Simulation summary

When ZrCuSn (space group P-6m2, no. 187) is calculated with TM, the volume is 18 Å³/atom. We ran HSE on PbS2 (space group Pnnm, no. 58) and found that its volume is 28 Å³/atom. We ran HSE on TaNb5S6 (space group P-31m, no. 162) and found that its volume is 15 Å³/atom. When BaLaTi2O6 (space group P4/mmm, no. 123) is calculated with optPBE-vdW, the volume is 13 Å³/atom. We ran Stillinger-Weber (force field) on Cd4HgSe5 (space group I-4) and found that its volume is 28 Å³/atom. When Sr2ZnSe2F2 (space group P-4m2, no. 115) is calculated with HSE, the volume is 21 Å³/atom. We ran r²SCAN on Mo2ZrCN2 (space group P3m1, no. 156) and found that its volume is 11 Å³/atom. We ran HSE on Cs2Zn2AsP (space group C2/m, no. 12) and found that its volume is 30 Å³/atom. We ran PET-OMat-S (machine-learned potential) on Ir2Cu2Pd (space group R-3m) and found that its volume is 14 Å³/atom. When Sr2CuAuO4 (space group P4/mmm) is calculated with mBEEF (remark: doubtful: the cell isn't fully relaxed), the volume is 15 Å³/atom. We ran GAM on GeSi5N8 (space group F-43m) (+0.8% uniaxial strain along [111]) and found that its volume is 9 Å³/atom. When BaCa3Zn2 (space group P4mm, no. 99) is calculated with r²SCAN, the volume is 33 Å³/atom.